First-principles data

## rock-salt InSe (Fm-3m), +2.25% biaxial strain in the (001) plane
PBEsol+SOC results
DOS near EF (about ±0.2 eV): 0.472 states/eV per atom
average vF: 8.469 10⁵ m/s

## hexagonal close-packed Pb, started as C2/m
WC results
DOS near EF (about ±0.2 eV): 0.535 states/eV per atom
average vF: 11.93 10⁵ m/s

## CaIrSi3 (I4mm, #107)
PBEsol+U results
DOS near EF (about ±0.2 eV): 0.378 states/eV per atom

## AgSn2 (Fm-3m, #225), +1.6% biaxial strain in the (111) plane
PBEsol+D3(BJ) results
DOS near EF (about ±0.2 eV): 0.457 states/eV per atom
average vF: 10.43 10⁵ m/s
mean in-plane stress σ∥ (positive = tensile): -0.281 GPa